DFT results

- rhombohedral magnesium sulfide MgS in R3m, #160, (01-12) face, outermost layer half a plane of Mg, subsurface S, Mg, S and Mg, from the bulk band edges: HSE06 hybrid DFT ionisation energy 7.7 eV
- Pb(OH)Cl in Pnma, (001) surface, ending in Cl over H, from the bulk band edges: HSE06 hybrid DFT ionisation energy 6.8 eV
- rorisite (CaClF) in P4/nmm, #129, (103) face, outermost layer CaCl, subsurface F, from the bulk band edges: HSE06 hybrid DFT ionisation energy 8.0 eV
- monoclinic CsMgCl3·6H2O in C2/c, #15, (001) face, outermost layer half a plane of CsCl2, subsurface H, from the bulk band edges: r2SCAN meta-GGA ionisation energy 7.2 eV
- tetragonal K3O(NO2) in I4cm, #108, (310) face, outermost layer K, subsurface K2O2, from the bulk band edges: r2SCAN meta-GGA ionisation energy 2.2 eV
- orthorhombic rubidium palladium selenide Rb2PdSe2 in Immm, #71, (010) face, outermost layer Se, subsurface Rb2Pd, from the bulk band edges: HSE06 hybrid DFT ionisation energy 5.4 eV
- C2H2AgClN2S2 in P212121, (001) surface, ending in H over N, from the bulk band edges: HSE06 hybrid DFT ionisation energy 6.6 eV
- tetragonal calcium nickel nitride Ca2NiN2 in I4/mmm, #139, (001) face, outermost layer Ca, subsurface N, from the bulk band edges: r2SCAN meta-GGA ionisation energy 2.8 eV